Simulation summary

Experiment gives MnO2 (P42/mnm) a Curie-Weiss temperature of -783 K (β (rutile), single crystal, Curie-Weiss fit above the Néel temperature, magnetic susceptibility). We ran HSE06 fit to orders on beta-manganese(IV) oxide (transition: Néel) and found that its θCW (HSE06, fit to magnetic configurations) is -149 K. We ran r2SCAN on Sc2WCoOs4B2 (P4/mmm) and found that its shear modulus G is 70 GPa and its Young's modulus is 190 GPa. When LaBi3O6 (P6/m) is calculated with r²SCAN+rVV10, the magnetic moment per atom is 0.00 μ_B/atom. We ran r2SCAN on PrTh3 (Pm-3m) and found that its K0 is 48 GPa. We ran r2SCAN on ScCoGa (P-62m) and found that its shear modulus G is 59 GPa and its Young's modulus is 148 GPa. We ran r2SCAN on Sc2NiGa (Fm-3m) and found that its maximum local magnetic moment is 0.52 μ_B, its spontaneous magnetization is 0.00 T, its magnitude of the spin polarisation P at the Fermi energy is 0.00 % and its energetic preference for ferromagnetism over the lowest-lying alternative ordering is -11 meV per magnetic atom. We ran an optimally tuned hybrid (PBE-based) on B8 baria and found that its optimally tuned αSR is 22.6 % and its spread of the Wannier function used for tuning is 1.77 Å². When In3O5 (P21/c) is calculated with r2SCAN, the E_f is -1.64 eV per atom.